DFT results

We ran MACE-MPA-0 (machine-learned potential) on RuRh7Pt4 (P-3m1) and found that its formation energy from the elements is 0.0 eV/atom.

When BiCa2SbO7 (Imma, no. 74) is calculated with SevenNet-0 (machine-learned potential), the formation energy from the elements is -1.9 eV/atom.

When Al2GaAs3 (Pmn2_1, no. 31) is calculated with r2SCAN+SOC (remark: doubtful: it includes the strain energy of another functional's geometry), the formation energy from the elements is -0.6 eV/atom.

We ran DFT (LDA) on In2ScY5N2 (I4/mmm, no. 139) (remark: doubtful: it includes the strain energy of another functional's geometry) and found that its formation energy from the elements is -1.3 eV/atom.

When Al7Co2Cu2 (C2/m, no. 12) is calculated with PET-OMat-S (machine-learned potential), the formation energy from the elements is -0.3 eV/atom.

When Ba2ZrTaO6 (Fm-3m) is calculated with DFT (r2SCAN), the formation energy from the elements is -3.4 eV/atom.

When Sc3Ru2PdIn3 (P-62m) is calculated with DFT (r2SCAN), the formation energy from the elements is -0.6 eV/atom.

We ran DFT (r2SCAN) on ordered Hf0.5Zr0.5N (P-6m2, no. 187) and found that its formation energy from the elements is -1.9 eV/atom.